{"compound": "solid Nb(C5H15N2Si)(NtBu)(NMe2)2 (C5H15N2Si has SMILES CN(C)[N-][Si](C)(C)C)", "system": "molecular crystal, P21/c symmetry, primitive-cell Z = 8, hypothetical structure with the Ta analogue as template", "method": "rev-vdW-DF2", "average niobium–nitrogen bond length [Å]": 2.053, "shortest non-bonded C...H distance between molecules [Å]": 2.66, "smallest intermolecular H–H separation [Å]": 2.16, "smallest intermolecular C–C separation [Å]": 3.48, "shortest non-bonded Nb...C distance between molecules [Å]": 4.25}
{"compound": "lanthanum on the silicon site near the interface of a-La2O3 on a-SiO2", "system": "4-coordinated site (all O) in amorphous SiO2, 6.1 Å away from interface 1", "method": "hybrid DFT (HSE06)", "remark": "one site in one model", "net spin magnetic moment in charge state -1 [Bohr magnetons]": 0.00, "shortest interatomic distance from the La atom to a bonded neighbour, O, charge state -1 [Å]": 2.207, "IAO charge of the La atom, charge state -1 [e]": 1.31}
{"compound": "α-quartz SiO2(0001) with 9.7 geminal silanols per nm²", "system": "B atom (bonded to 3 H, and to O of the surface) of intact adsorbed BH3, coverage 0.70 per nm²", "method": "r²SCAN ΔSCF on r²SCAN+rVV10 geometries", "remark": "not checked against measurements", "B 1s chemical shift referenced to the boron atom bonded to 3 H in the free BH3 molecule [eV]": -3.17, "B 1s binding-energy shift excluding final-state relaxation, relative to B coordinated to 3 H in gaseous BH3 [eV]": -1.07, "electronic relaxation part of the boron 1s XPS shift, referenced to B attached to 3 H in BH3 vapour [eV]": -2.10}
{"compound": "Ti2CN", "space_group": "I4_1/amd", "system": "O bound to the N vacancy, vacancy creation plus O insertion beside 6 Ti, H2O dissociating to supply O and give off H2, removed N at the pure element's chemical potential", "method": "r²SCAN+rVV10 on rescaled r²SCAN geometries", "remark": "not checked against measurements", "solution energy without ZPE correction [eV]": 0.55, "ZPE-corrected solution energy (ZPE from r2SCAN) [eV]": 0.32}
{"compound": "transition state for the gas-phase ligand-exchange reaction SiF4 + SiH2Cl2 → SiHF3 + SiHCl2F", "system": "reaction path with spin multiplicity 1", "method": "ωB97X-D3(BJ)", "length of the breaking Si–F bond [Å]": 1.80, "breaking-bond Si-F MBO": 0.66, "length of the breaking Si–H bond [Å]": 1.64, "breaking-bond Si-H MBO": 0.49, "distance between the Si and H atoms of the bond being made [Å]": 1.62, "MBO(Si···H) for the bond being formed": 0.48}
{"compound": "the gas-phase dissociative ionization e⁻ + BBr3(NHMe2) → BBr3⁺ + HNMe2 + 2 e⁻", "method": "r²SCAN-D4//ωB97X-D3(BJ)", "remark": "not checked against measurements", "thermochemical reaction threshold ΔE(0 K) [eV]": 11.51}
{"compound": "ZnO", "system": "nitrogen-for-oxygen substitution, charge state 0, 1 unpaired electron, defect density 1e20 cm⁻³, isotropic average", "method": "HSE06 (partly with r²SCAN force constants) + T-matrix and Boltzmann transport", "remark": "the same calculation in r2SCAN missed its lab check; leaves out scattering by the defect's spin or reorientation; the change in the bonds probably reaches beyond the atoms calculated", "lattice contribution to thermal conductivity at 300 K including boundary scattering with Lb = 20 nm [W/(m·K)]": 10.0, "lattice contribution to thermal conductivity at 300 K including boundary scattering with Lb = 100 nm [W/(m·K)]": 18.3, "lattice contribution to thermal conductivity at 300 K including boundary scattering with Lb = 1000 nm [W/(m·K)]": 27.6}
{"compound": "α-SnO", "space_group": "P4/nmm", "system": "Au on Sn's site", "method": "DD-RSH-CAM + a hydrogenic model with r²SCAN's band mass", "remark": "an unsure finite-size correction; spin-orbit coupling matters here, and is left out; less sure for a partly filled d or f shell; the host's gap may be too wide; this method missed its lab check", "acceptor level (0/-) below Ec [eV]": 0.45}
{"compound": "carbon at the [1-10] tilt Σ11 (113) symmetric coincidence-site-lattice grain boundary in FCC Ag", "system": "A = 0.70 nm² per solute", "method": "DFT (r2SCAN)", "remark": "not checked against measurements", "E_seg^FS (interstitial site in bulk Ag → most stable site on either fracture surface, negative = bound) [eV]": -0.31}
{"compound": "Ga-Zn-O in the amorphous phase (Ga:Zn at. ratio 1:5)", "system": "Zn atom (bonded to 4 O; to 3 O without the defect; 3.82 Å from the defect) at interstitial H (charge -1; as H on metal; nearest metals Zn at 1.6 Å, Zn at 1.8 Å, Zn at 3.0 Å, Zn at 3.0 Å and Zn at 3.2 Å)", "method": "HSE06 on r²SCAN geometries", "remark": "such values missed their lab check; a learned potential made the glass; usually not the lowest form at this charge", "⁶⁷Zn quadrupolar coupling constant C_Q [MHz]": 17.2}
{"compound": "O vacancy near the interface of SiO2 on polar GaN surfaces", "system": "6.1 Å into the amorphous SiO2 from interface 1, the Ga face, (0001), of GaN against SiO2, total charge 0, reaction: Si-Si + a free H atom → Si• + H-Si, or a bridge of H", "method": "hybrid DFT (HSE06)", "remark": "one path at one site in one model; not checked against measurements", "activation energy of the reverse reaction [eV]": 2.02}
{"compound": "bare (111)-oriented palladium surface", "system": "surface Pd atom (bonded to 9 Pd, and to N of the adsorbate; 0.1 Å above the adsorbate-free surface's top heavy atom; one of 2 alike) beside intact adsorbed SiMe2(NMe2)2, adsorbate coverage of 0.95 per nm²", "method": "r²SCAN+rVV10", "smallest bond length d(Pd–Pd) [Å]": 2.76, "maximum Pd–Pd bond length [Å]": 2.85, "substrate–adsorbate bond distance d(Pd–N) [Å]": 2.27}
{"compound": "Si-Si bond cleavage in SiH2(SiH3)-SiH3 (a cluster model of silicon) by OH⁻ in aqueous solution", "system": "with 2 extra explicit water molecules and 1 M etchant, via an associative route", "method": "ωB97M-V/SMD//B3LYP-D4", "remark": "this method missed its lab check", "G(product complex) − G(separated reactants) at 25 °C [kJ mol⁻¹]": -77.3}
{"compound": "ferroelectric orthorhombic HfO2", "system": "tantalum-for-hafnium substitution paired with a hydrogen interstitial defect, charge -1, spin 1/2, about C1 symmetry, nucleus: Hf with 7 O at 2.04 to 2.25 Å, 3.4 Å from the atom with the most spin", "method": "hybrid DFT (HSE06)", "remark": "hardly checked against measurements for such a metal; the electron may be partly the host's own; the isotropic part lacks core polarization", "Hf-177 isotropic HFCC [MHz]": 20.4, "dipolar ¹⁷⁷Hf hyperfine coupling constant T (A∥ = a_iso + 2T) [MHz]": -0.58}
{"compound": "bare GaP(110)", "system": "etch step *PH + HF(g) → F (on 1 Ga) + *PH-H (HF splitting its H-F bond; once the site has reacted with 1 HF), 1.25 nm² cell", "method": "transition-state theory on ωB97M-V//r²SCAN+rVV10", "remark": "not checked against measurements; a higher saddle may lie on the way", "log10 of the gas-surface reaction rate per open site in s⁻¹ at 1 Torr and 250 °C, gas phase as the initial state": -0.4, "log10 of the gas-surface reaction rate per open site in s⁻¹ at 1 Torr and 600 °C, gas phase as the initial state": 0.9, "log10 of the surface reaction rate constant in s⁻¹ at 25 °C, from the adsorbed state": -9.5, "log10 of the surface reaction rate constant in s⁻¹ at 250 °C, from the adsorbed state": 0.2, "log10 of the surface reaction rate constant in s⁻¹ at 600 °C, from the adsorbed state": 5.5}
{"compound": "substitutional hydrogen on an oxygen site, H_O, in amorphous indium gallium magnesium oxide (In:Ga:Mg = 1:1:1)", "system": "electron chemical potential at the CBM, 12 sampled sites that can bind excess electrons", "method": "HSE06 (relaxed in HSE06)", "remark": "a learned potential made the glass; not checked against measurements", "fraction of sites with stable charge state +1 [%]": 83, "fraction of sites with stable charge state -1 [%]": 17}